Computed values

Crystal; Symmetry; Case; Theory; Remark; Result
Mg₃O₆Y₂; R3m, #160; -; DFT-PBEsol; -; volume per atom 14 Å^3/atom
GaO₃V; R3̄, #148; keeping the VAlO₃ lattice; DFT-HSE06; -; net magnetic moment μ 0.4 μB/atom
ordered Sn₀.₅Ge₀.₅O₂; P2₁2₁2, #18; -; DFT-PBEsol; without LO-TO splitting; ω_max(Γ) 741 cm^-1
Ag₂CdPbS₄; I4̄2m, #121; -; r2SCAN+SOC; -; volume per atom 25 Å^3/atom